Calculated properties

We ran r2SCAN meta-GGA on Ag5ZnGa2 (space group Pbam) and found that its unscreened plasma energy of free electrons is 7.83 eV, its least unscreened plasma energy over polarisations is 7.73 eV, its lowest plasmon is 9.80 eV, its plasmonic quality −ε1/ε2 at 633 nm is 3.1, its sunlight absorbed by an opaque piece is 16 % and its daylight through a 10 nm film is 37 %. We ran r2SCAN meta-GGA on the Ca-Ir-Sn compound CaIrSn$_5$ (space group P4/mmm) and found that its unscreened plasma energy of free electrons is 4.31 eV, its lowest plasmon is 14.27 eV, its plasmonic quality −ε1/ε2 at 633 nm is 0.10, its sunlight absorbed by an opaque piece is 37 %, its daylight through a 10 nm film is 16 % and its width of hyperbolic range is 0.00 eV. When the Sr-Pt-In compound Sr$_5$Pt$_2$In (space group I4/mcm) is calculated with r2SCAN meta-GGA, the unscreened plasma energy of free electrons is 1.84 eV, the least unscreened plasma energy over polarisations is 1.78 eV, the lowest plasmon is 9.29 eV, the plasmonic quality −ε1/ε2 at 633 nm is 0.13, the sunlight absorbed by an opaque piece is 47 % and the daylight through a 10 nm film is 35 %. We ran r2SCAN meta-GGA on N$_4$SiTi$_6$ (space group Cmcm) and found that its unscreened plasma energy of free electrons is 3.15 eV, its least unscreened plasma energy over polarisations is 2.72 eV, its lowest plasmon is 16.23 eV, its plasmonic quality −ε1/ε2 at 633 nm is 0.25, its sunlight absorbed by an opaque piece is 40 % and its daylight through a 10 nm film is 24 %. When the Sr-Ca-Cu compound SrCa$_2$Cu (space group Cmcm) is calculated with r2SCAN meta-GGA, the unscreened plasma energy of free electrons is 3.46 eV, the least unscreened plasma energy over polarisations is 2.93 eV, the lowest plasmon is 5.51 eV, the plasmonic quality −ε1/ε2 at 633 nm is 1.6, the sunlight absorbed by an opaque piece is 28 % and the daylight through a 10 nm film is 59 %. We ran r2SCAN meta-GGA on TiPd3In2 (space group P4/mmm) and found that its unscreened plasma energy of free electrons is 4.38 eV, its least unscreened plasma energy over polarisations is 2.45 eV, its lowest plasmon is 12.19 eV, its plasmonic quality −ε1/ε2 at 633 nm is 0.34, its sunlight absorbed by an opaque piece is 40 % and its daylight through a 10 nm film is 29 %. We ran r2SCAN meta-GGA on the Sc-Zn compound ScZn$_2$ (space group P6$_3$/mmc) and found that its unscreened plasma energy of free electrons is 3.30 eV, its least unscreened plasma energy over polarisations is 2.82 eV, its lowest plasmon is 13.96 eV, its plasmonic quality −ε1/ε2 at 633 nm is 0.42, its sunlight absorbed by an opaque piece is 38 % and its daylight through a 10 nm film is 33 %. When the Y-Zn-Ga compound Y$_2$Zn$_3$Ga$_5$ (space group Ibam) is calculated with r2SCAN meta-GGA, the unscreened plasma energy of free electrons is 4.44 eV, the least unscreened plasma energy over polarisations is 3.51 eV, the lowest plasmon is 13.96 eV, the sunlight absorbed by an opaque piece is 38 %, the daylight through a 10 nm film is 14 % and the width of hyperbolic range is 0.00 eV.